Calculated properties

Pd7 Ta1 [C2/m, #12], slab: large
functional: r²SCAN
DFT-r2SCAN adsorption energy of atomic oxygen: -0.93 eV
r2SCAN Ead(CO): -1.92 eV
atomic oxygen adsorption energy minus CO adsorption energy from the r²SCAN meta-GGA: 0.985 eV

Cu1 Mn1 Zr4 (110) [P4/mcc, #124]
functional: r²SCAN
specific surface energy: 1.87 J/m^2

zinc blende NaCl
functional: r²SCAN
shear modulus: 3 GPa
Young's modulus: 8 GPa
measured: NaCl (Fm-3m): Young's modulus = 39.96 GPa; NaCl (rock salt, Fm-3m): shear modulus = 14.69 GPa (297 K, Hill average from single-crystal constants, resonance)

Bi1 La1 O3 [R3c, #161], Ba-for-La substitution
functional: the study of a defect (r²SCAN, against HSE06's band edges)
defect formation enthalpy at mid-gap EF under the growth conditions most favourable to the defect: -0.16 eV

Al7 La2 [C2/m, #12]
functional: r²SCAN
enthalpy of formation: -0.38 eV per atom

NiB [Cmcm]
functional: r²SCAN
theoretical density: 7.31 g/cm³
ΔE vs. competing phases: 2 meV atom⁻¹
crystal binding energy relative to isolated atoms: 5.67 eV per atom
density of states at the Fermi level: 0.26 per eV per atom
measured: density = 7.13 g/cm³ (CrB type)

Eu3 In1 N1 (111) [Pm-3m, #221]
functional: r²SCAN
remark: perhaps lowered by a distortion
specific surface energy: 0.73 J/m^2

Ba2PbB6O12 [R-3], (01-15) surface
functional: r²SCAN
specific surface energy: 0.28 J/m^2